Simulation summary

## amorphous InGaZnO4 of low density (5.24 g/cm³), Ga atom (with a share of the trapped electrons; neighbours O at 1.86, 1.89 and 1.90 Å; nearest metal In at 2.64 Å; 4.2 Å from the defect) at interstitial H (charge -1; as a hydroxyl; nearest metals Zn at 2.5 Å, Ga at 2.5 Å, In at 2.6 Å, In at 2.7 Å and Zn at 3.0 Å)
r²SCAN results
remark: a learned potential made the glass; metals trap two of the electrons, and in HSE06 such forms are almost never as stable as charge +1; includes a lasting rearrangement of the glass
change in atomic-sphere s occupancy Δns (same atom, with the defect minus without): 0.06

## HfF4 (100), reaction Hf* + 4 F* + 4 SiI4(g) → Hf vacancy + HfI4(g) + 4 SiFI3(g) at a top Hf atom (originally bonded to 6 F), simulation cell with a 1.52 nm² cross-section parallel to the surface
RPBE//r2SCAN+rVV10 results
remark: r2SCAN+rVV10 missed its lab check on which materials etch
overall reaction energy per atom removed: 0.35 eV

## N on Si's site near the interface of pseudomorphic Si0.75Ge0.25 on Si(001), distance from interface 1 into the Si: 3.7 Å
TASK results
remark: one site in one model; one charge is only metastable; the same calculation in HSE06 missed its lab check
defect transition level (+1/0) above EV of Si0.75Ge0.25: -0.11 eV

## Ge-O bond-breaking step for Ge (cluster model Ge(GeH3)3-OH) reacting with HF in water, adduct-free direct pathway, 1 M etchant, 3 added explicit waters
ωB97M-V/SMD//B3LYP-D4 results
remark: this method missed its lab check
relative electronic energy of the pre-reactive complex (separated reactants set to zero): -36.9 kJ/mol
electronic energy of the transition state relative to the separated reactants (Ge-F forms, Ge-O breaks and 4 H transfers): 15.8 kJ/mol
ΔE_elec of the product complex vs. separated reactants: -51.9 kJ/mol

## reaction cyclo[C(CH2CH3)CH2CH2CH2CH2]* → cyclo[C(CH2CH3)CH2CH2CH2CH]* + H* on Ni/Si-terminated NiSi(010) (axes b < a < c)
harmonic transition-state theory on optB88-vdW//rev-vdW-DF2 results
remark: the same calculation in rev-vdW-DF2 missed its lab check on barriers
base-10 logarithm of the forward reaction rate constant in s⁻¹ at 200 °C: 1.7
base-10 logarithm of the forward reaction rate constant in s⁻¹ at 300 °C: 3.7
base-10 logarithm of the forward reaction rate constant in s⁻¹ at 400 °C: 5.0
300 °C reverse rate constant per site at unit coverages, log10(k/s⁻¹): -1.6

## bare AlN(10-10) surface, surface Al atom (bonded to 4 N, and to Al of the adsorbate; 1.1 Å below the adsorbate-free surface's top heavy atom) beside reacted AlCl3 (split into AlCl2 (on Al and N) and Cl (on Al)), adsorbed at an areal density of 1.08/nm²
r2SCAN on r2SCAN+rVV10 geometries results
remark: other products may be lower
Q_Bader of Al (ground state): 2.39 e
Bader atomic charge q(Al) in the core-hole final state, hole charge counted: 2.67 e

## wurtzite-type AlN with indium substituted on 8.33% and lanthanum on 8.33% of the cation sites, zero pressure, one Al40In4La4N48 SQS
LDA results
remark: not checked against measurements
a-axis lattice constant: 3.190 angstrom
lattice constant c: 5.105 angstrom

## the reaction IrO* → Ir* + O* on Ir(111)
harmonic transition-state theory on optB88-vdW//rev-vdW-DF2 results
remark: the same calculation in rev-vdW-DF2 missed its lab check on barriers; a much lower path may exist
base-10 logarithm of the forward reaction rate constant in s⁻¹ at 200 °C: -5.4
base-10 logarithm of the forward reaction rate constant in s⁻¹ at 300 °C: -2.3
base-10 logarithm of the forward reaction rate constant in s⁻¹ at 400 °C: -0.1
300 °C reverse rate constant per site at unit coverages, log10(k/s⁻¹): 6.8

## GaSb [#216], Sn on Sb's site at the intrinsic stacking fault on (111), q = -1
HSE06 on r2SCAN geometries results
remark: not checked against measurements
dopant segregation energy at the site closest to the fault plane, taken from the side of the polar fault with the lower dopant energy, negative values meaning segregation is favored: 0.028 eV
dopant segregation energy at the most favorable site near the fault, taken from the side of the polar fault with the lower dopant energy, negative values meaning segregation is favored: 0.008 eV

## a-Al2O3 with an OH site density of 7.2 sites/nm², H2 adsorbed on a full inhibitor layer of butylphosphonic acid (bound by BuPO3H2 + OH* → PC4H10O3* + H2O; 5.4 per nm²), cell footprint 1.11 nm²
optB88-vdW//r2SCAN+rVV10 results
remark: r2SCAN+rVV10 missed its lab check on layers' densities and losses; one patch of a glass that a learned potential made; the reference surface relaxed to a lower form; the slab has a lower form
molecular ΔE_ads (negative for binding): -0.11 eV

## gas-phase reaction Al(CH3CH(CH3)O)(CH3)2 + cyclo[NHSiH2NHSiH2] → Al(NHSiH2NHSiH2CH3)(CH3CH(CH3)O)(CH3), second reactant: a molecular model of a silazane ring of two Si; surface modeled: silicon nitride
PBE0-D3(BJ)//ωB97X-D3(BJ) results
remark: not checked against measurements; a structure keeps a stray imaginary mode
enthalpy of the singlet transition state relative to the separated reactants at 298 K: -36.7 kJ/mol

## one iron atom on an unsupported 1T-PtSe2 monolayer with two selenium vacancies, one on each side, at the closest possible distance, at the highest point of the minimum-energy path through the sheet
r2SCAN+rVV10 results
remark: the spin state depends on the k-mesh
Hirshfeld magnetic moment of Fe: 3.40 μ_B
net spin moment: 4 μ_B

## adsorbate-free Mo(110), C atom (bonded to H, N and C, and to Mo of the surface; one of 2 alike) of intact adsorbed imidazole, adsorbed at an areal density of 0.89/nm²
r2SCAN+rVV10 results
length of the C–H bond: 1.08 angstrom
length of the C–N bond: 1.42 angstrom
C-C bond distance: 1.46 angstrom
bond length between adsorbate C and surface Mo: 2.14 angstrom
height above the topmost non-hydrogen atom of the adsorbate-free surface: 2.1 angstrom

## lanthanum and tantalum co-doped HfO2, monoclinic P21/c polymorph, 6.25% and 6.25% of cation sites respectively, epitaxially strained to the (001) plane of the polar phase at -2% biaxial strain, in its own lowest-energy orientation, single Hf28La2Ta2O64 SQS
r2SCAN+rVV10 results
remark: not checked against measurements
orientationally averaged static dielectric constant, clamped cell: 18.5
static κ normal to the film at fixed strain, long axis out-of-plane, 2-fold axis in-plane: 15.5
tr(ε∞)/3: 4.67
lowest principal low-frequency permittivity at constant strain, electronic plus ionic: 15.3
intermediate principal value of the clamped static dielectric tensor: 19.0
highest principal component of the static clamped-strain permittivity: 21.3

## isolated neutral In–Tl atom pair, pair energy minus the sum of the isolated-atom energies, lowest state found
scalar-relativistic MP2 results
remark: not checked against measurements; lacks spin-orbit coupling, which matters here
energy relative to the separated atoms at R = 1.2 Å: 144.7 eV
energy relative to the separated atoms at R = 1.3 Å: 93.65 eV
energy relative to the separated atoms at R = 1.4 Å: 60.45 eV
energy relative to the separated atoms at R = 1.5 Å: 39.03 eV
energy relative to the separated atoms at R = 1.6 Å: 25.14 eV
energy relative to the separated atoms at R = 1.8 Å: 10.14 eV

## 4H-CSi, P_{C}-H_{i} associate, 4H polytype, charge +1, spin 1/2, on the hexagonal site of C, about Cs symmetry, nucleus: Si with 3 C at 1.85 to 1.86 Å, 1 H at 1.95 Å and 1 P at 2.16 Å, 1.95 Å from the atom with the most spin
HSE06 results
remark: this charge is never the stable one; the isotropic part lacks core polarization
isotropic hyperfine constant a(²⁹Si): -62.7 MHz
²⁹Si dipolar hyperfine coupling T (A∥ = a_iso + 2T): -4.13 MHz

## amorphous SiO2 with a surface OH concentration of 4.1 × 10¹⁴ cm⁻², etch step (*O)3Si(OH) + HCl(g) → (*O)3SiCl + H2O(g) (HCl replacing OH), starting geometry around one Si atom: Si-O bonds of 1.60, 1.63, 1.64 and 1.64 Å, in a cell of 1.45 nm²
transition-state theory on rev-vdW-DF2//r2SCAN+rVV10 results
remark: r2SCAN+rVV10 missed its lab check on barriers; one patch of a glass that a learned potential made; one site of one small amorphous model; the surface is metastable, as it has a lower form
log10 r (r in s⁻¹ per free site) from the gas phase at 1 Torr, 25 °C: -11.9
log10 r (r in s⁻¹ per free site) from the gas phase at 1 Torr, 250 °C: -5.9
log10 r (r in s⁻¹ per free site) from the gas phase at 1 Torr, 600 °C: -2.6
common logarithm of the elementary-step rate constant in s⁻¹ at 25 °C, referenced to the adsorbed state: -6.9
common logarithm of the elementary-step rate constant in s⁻¹ at 250 °C, referenced to the adsorbed state: 1.2
common logarithm of the elementary-step rate constant in s⁻¹ at 600 °C, referenced to the adsorbed state: 5.4

## c-Si, vanadium interstitial defect, at the lowest point of the migration energy curve
HSE06 results
remark: the same calculation in r2SCAN missed its lab check
elastic dipole P at charge +2, Fermi level at the valence band maximum, with Pij = P δij (positive for expansion of the host): 5.2 eV

## Si-terminated C11b MoSi2(101) with a flat, clean surface, cut with its top layer 0.99 Å above the next (Mo) layer, primitive surface cell
r²SCAN results
remark: not checked against measurements
interband reflection probability of electrons: 0.01

## an isolated pair of neutral As and Rb atoms, lowest electronic state found, relative to the separate atoms
scalar-relativistic MP2 results
remark: not checked against measurements
energy relative to the separated atoms at R = 1.5 Å: 21.82 eV
energy relative to the separated atoms at R = 1.6 Å: 14.90 eV
energy relative to the separated atoms at R = 1.8 Å: 7.110 eV
energy relative to the separated atoms at R = 2 Å: 3.525 eV
energy relative to the separated atoms at R = 2.2 Å: 1.846 eV
energy relative to the separated atoms at R = 2.4 Å: 0.635 eV

## gas-phase reaction Nb(OMe)5 → Nb(OMe)4 + OMe
ωB97M-V//PBE0-D3(BJ) results
remark: not checked against measurements
bond dissociation enthalpy (BDE) at 298 K: 366.7 kJ/mol
reaction free energy at 298 K and 1 bar: 310 kJ/mol
reaction free energy at 500 K and 1 bar: 274 kJ/mol
reaction free energy at 700 K and 1 bar: 239 kJ/mol

## interstitial O in amorphous In-Zn oxide (In:Zn = 1:3), charge -1, with O bonded to Zn at 1.91 Å, Zn at 1.98 Å, Zn at 2.06 Å, Zn at 2.41 Å
r²SCAN results
remark: a learned potential made the glass; a lower form of another sort isn't counted; the holes would rather be in the valence band
AIM charge q(O) of that atom: -0.98 e

## HfOsSi [P-62m]
HSE06 results
remark: not checked against measurements; the lattice has imaginary phonons at 295 K in one or more functionals
spin-summed Fermi surface area: 19.8 Å⁻²
average carrier speed at the Fermi level: 6.69 ×10⁵ m/s
density of states at the Fermi level: 0.319 states/(eV atom)

## gaseous Se(CF3), name: (trifluoromethyl)selenium
binary-encounter-Bethe (BEB) theory on Hartree-Fock orbitals with an ωB97M-V threshold results
remark: not checked against measurements
electron-impact TICS at 100 eV: 7.48 Å²
electron-impact TICS at 200 eV: 6.49 Å²
electron-impact TICS at 500 eV: 4.13 Å²
electron-impact TICS at 1000 eV: 2.59 Å²

## CaIr3Si7 [R-3c], r2SCAN structure
HSE06 + Boltzmann transport with a constant mean free path results
remark: the same calculation in r2SCAN missed its lab check
ordinary low-field Hall coefficient RH for B ∥ a at 295 K (negative for electrons): 3.40 ×10⁻¹⁰ m³/C
ordinary weak-field Hall coefficient at 295 K with the field along the c axis (negative for electron-like carriers): 7.46 ×10⁻¹⁰ m³/C
ordinary RH at 295 K (low-field limit, directional average, negative if electron-like): 4.75 ×10⁻¹⁰ m³/C

## a free-standing (001) film of 6 cation layers cut from polar orthorhombic (Pca21) HfO2, polar axis c, at -3% biaxial strain, with 1 × (OH⁻ added on the positive face and H⁺ added on the negative face) per 25 Å² cell
HSE06 on r2SCAN+rVV10 geometries results
remark: not checked against measurements; sensitive to the arrangement of H
ΔE_vac (P+ surface minus P− surface): -0.53 eV

## gaseous Zn(OH)(dmap), name: (1-dimethylamino-2-propoxo)(hydroxo)zinc
ωB97M-V//ωB97X-D3(BJ) results
remark: not checked against measurements; the ion is at best metastable
anion VDE: 1.02 eV

## gas-phase ion-pair formation e⁻ + Sn(CH2Ph)Cl3 → SnCl3⁻ + CH2Ph⁺ + e⁻
B2GP-PLYP-D3(BJ)//ωB97X-D3(BJ) results
remark: not checked against measurements
thermodynamic energy threshold E_thr at 0 K: 5.46 eV

## gaseous acetylene (C2H2), C atom (bonded to H and C; one of 2 alike), isolated molecule
r2SCAN ΔSCF on r2SCAN+rVV10 geometries results
C 1s BE (vs. E_vac, one-point calibration to experiment): 291.36 eV
XPS chemical shift of C 1s vs. C bonded to 4 H in CH4(g): 0.52 eV
initial-state C 1s chemical shift referenced to C bonded to 4 H atoms in the free CH4 molecule: 0.82 eV
C 1s BE shift due to final-state effects, referenced to C with 4 bonded H neighbors in CH4 vapor: -0.30 eV

## gaseous Ru(CO)4(NMe3)⁻, doublet, in loosely held pieces, anion of: tetracarbonyl(trimethylamine)ruthenium
ωB97X-D3(BJ) results
zero-point energy: 4.175 eV

## dissociation of adsorbed CH2NH to adsorbed CH2 and NH on Si-terminated TiSi(210) (lattice constants b < c < a)
harmonic transition-state theory on r2SCAN+rVV10//rev-vdW-DF2 results
remark: the same calculation in rev-vdW-DF2 missed its lab check on barriers
base-10 logarithm of the forward reaction rate constant in s⁻¹ at 200 °C: 3.1
base-10 logarithm of the forward reaction rate constant in s⁻¹ at 300 °C: 5.0
base-10 logarithm of the forward reaction rate constant in s⁻¹ at 400 °C: 6.4
300 °C reverse rate constant per site at unit coverages, log10(k/s⁻¹): -6.4
log10 of the reactive sticking probability at 300 °C: 0.0

## the reaction CH3C(C)CHC(CH)CH3* + O* → CH3C(C)CHC(C)CH3* + OH* on Ru(0001)
r2SCAN+rVV10//rev-vdW-DF2 results
remark: not checked against measurements
ΔrE for separately adsorbed species: 0.36 eV